Computed values

formula	space group	functional	V/N [Å3/atom]
YCoO3	R3c	SevenNet-0 (machine-learned potential)	11
monoclinic ZrSn2PtSe8	No. 12	DFT-PBEsol	25
orthorhombic Zr3TaTi4Si8	No. 25	revPBE	16
antiperovskite Ti3InC	-	SevenNet-l3i5 (machine-learned potential)	15